Computed values

crystal & space group & method & remark & energy of mixing from Li2ThGeSe4 and Li2ThGeS4 in the P2/m structure [meV/atom] \\
\hline
Li2ThGeSe3S & Pm & r²SCAN & doubtful: the cell and its end members may not have kept one structure & -9.348 \\
Li₂ThGeSeS₃ & Pm, #6 & GGA-PBEsol & doubtful: the cell and its end members may not have kept one structure & 12.51 \\